Calculated properties

tetragonal Ca2Ge7O16 (space group No. 117) was studied in DFT-r2SCAN, where its high-frequency relative permittivity equals 3.30, its lowest zone-centre optical mode frequency equals 43 cm⁻¹ and its highest Γ-point phonon frequency including LO–TO splitting equals 882 cm⁻¹. Within DFT-r2SCAN, orthorhombic La3InO6 (space group No. 36) is found to have a high-frequency relative permittivity of 4.21, a lowest zone-centre optical mode frequency of 57 cm⁻¹ and a highest Γ-point phonon frequency including LO–TO splitting of 610 cm⁻¹. orthorhombic Zn3O(SO4)2 (space group No. 63) was studied in DFT-HSE06, where its high-frequency relative permittivity equals 2.66, its lowest zone-centre optical mode frequency equals 17 cm⁻¹ and its highest Γ-point phonon frequency including LO–TO splitting equals 1325 cm⁻¹. Within HSE06, on the structure from r²SCAN, scheelite-type GdVO4 is found to have a high-frequency relative permittivity of 4.35. rhombohedral La8GaAl7O24 (space group No. 148) was studied in DFT-HSE06, where its high-frequency relative permittivity equals 4.18, its lowest zone-centre optical mode frequency equals 38 cm⁻¹ and its highest Γ-point phonon frequency including LO–TO splitting equals 770 cm⁻¹. Within DFT-HSE06, Pb2P2O7 (space group P-1) is found to have a high-frequency relative permittivity of 3.36, a lowest zone-centre optical mode frequency of 23 cm⁻¹ and a highest Γ-point phonon frequency including LO–TO splitting of 1203 cm⁻¹. beta-TaON was studied in DFT-HSE06, where its high-frequency relative permittivity equals 7.14, its lowest zone-centre optical mode frequency equals 132 cm⁻¹ and its highest Γ-point phonon frequency including LO–TO splitting equals 857 cm⁻¹. Within DFT-HSE06, monoclinic Nd2O2(O2) (space group No. 12) is found to have a high-frequency relative permittivity of 3.78, a lowest zone-centre optical mode frequency of 103 cm⁻¹ and a highest Γ-point phonon frequency including LO–TO splitting of 945 cm⁻¹. orthorhombic PbTiO3 (space group No. 55) was studied in DFT-HSE06, where its high-frequency relative permittivity equals 6.55, its lowest zone-centre optical mode frequency equals -149 cm⁻¹ and its highest Γ-point phonon frequency including LO–TO splitting equals 785 cm⁻¹. Experiment gives PbTiO3 (P4mm) an electronic permittivity of 7 (300 K). orthorhombic Sr2Al6O11 (space group No. 58) was studied in DFT-r2SCAN, where its high-frequency relative permittivity equals 2.89, its lowest zone-centre optical mode frequency equals 51 cm⁻¹ and its highest Γ-point phonon frequency including LO–TO splitting equals 966 cm⁻¹. Within DFT-HSE06, MgVO3 (space group Cmcm) is found to have a high-frequency relative permittivity of 2.97, a lowest zone-centre optical mode frequency of 102 cm⁻¹ and a highest Γ-point phonon frequency including LO–TO splitting of 1109 cm⁻¹. Within DFT-r2SCAN, monoclinic Ca4TbO(BO3)3 (space group No. 8) is found to have a high-frequency relative permittivity of 3.03, a lowest zone-centre optical mode frequency of 48 cm⁻¹ and a highest Γ-point phonon frequency including LO–TO splitting of 1367 cm⁻¹. Within DFT-r2SCAN, monoclinic SrAl2O4 (space group No. 5) is found to have a high-frequency relative permittivity of 2.75, a lowest zone-centre optical mode frequency of 73 cm⁻¹ and a highest Γ-point phonon frequency including LO–TO splitting of 946 cm⁻¹. Within DFT-HSE06, ordered inverse spinel Mg2TiO4 is found to have a high-frequency relative permittivity of 3.57, a lowest zone-centre optical mode frequency of 130 cm⁻¹ and a highest Γ-point phonon frequency including LO–TO splitting of 797 cm⁻¹. Within DFT-r2SCAN, monoclinic ordered Hf0.5Zr0.5O2 (space group No. 14) is found to have a high-frequency relative permittivity of 4.52, a lowest zone-centre optical mode frequency of 92 cm⁻¹ and a highest Γ-point phonon frequency including LO–TO splitting of 790 cm⁻¹. Within DFT-r2SCAN, ZrW2O8 (space group C2/m) (remark: relaxed again to a c axis 8% longer than its try's) is found to have a high-frequency relative permittivity of 3.76 and a lowest zone-centre optical mode frequency of 43 cm⁻¹. Within DFT-r2SCAN, fergusonite SmNbO4 is found to have a high-frequency relative permittivity of 4.45, a lowest zone-centre optical mode frequency of 117 cm⁻¹ and a highest Γ-point phonon frequency including LO–TO splitting of 839 cm⁻¹. Within DFT-r2SCAN, cubic Ba2HfTiO6 (space group No. 225) is found to have a high-frequency relative permittivity of 5.04, a lowest zone-centre optical mode frequency of 123 cm⁻¹ and a highest Γ-point phonon frequency including LO–TO splitting of 786 cm⁻¹. orthorhombic Ca2Sb2O7 (space group No. 74) was studied in DFT-HSE06, where its high-frequency relative permittivity equals 3.48, its lowest zone-centre optical mode frequency equals 77 cm⁻¹ and its highest Γ-point phonon frequency including LO–TO splitting equals 857 cm⁻¹. rhombohedral Ba3Sc4O9 (space group No. 166) was studied in DFT-r2SCAN, where its high-frequency relative permittivity equals 4.33, its lowest zone-centre optical mode frequency equals -58 cm⁻¹ and its highest Γ-point phonon frequency including LO–TO splitting equals 728 cm⁻¹. tetragonal LiSc(SeO4)2 (space group No. 82) was studied in DFT-r2SCAN, where its high-frequency relative permittivity equals 3.75, its lowest zone-centre optical mode frequency equals 114 cm⁻¹ and its highest Γ-point phonon frequency including LO–TO splitting equals 921 cm⁻¹. CaFeO2 (space group P-421m) was studied in HSE06, on the structure from r²SCAN, where its high-frequency relative permittivity equals 4.72. Within DFT-r2SCAN, alpha-ZnMoO4 is found to have a high-frequency relative permittivity of 3.55, a lowest zone-centre optical mode frequency of 53 cm⁻¹ and a highest Γ-point phonon frequency including LO–TO splitting of 1004 cm⁻¹. Within DFT-HSE06, trigonal NdHfSbO6 (space group No. 149) is found to have a high-frequency relative permittivity of 3.62, a lowest zone-centre optical mode frequency of 101 cm⁻¹ and a highest Γ-point phonon frequency including LO–TO splitting of 702 cm⁻¹.